Computed values

TASK run on an O vacancy with added H near the interface of Al2O3 on cation-terminated In0.5Ga0.5As(001), 0.1 Å into the In0.5Ga0.5As from interface 1, the upper cation-terminated (001) face of In0.5Ga0.5As against Al2O3 (remark: one site in one model; one charge is only metastable; the passivant doesn't stay bonded at the defect; includes a wider rearrangement of the stack; the same calculation in HSE06 missed its lab check) finished: transition level above valence band of In0.5Ga0.5As (+3/+1) = -0.83 eV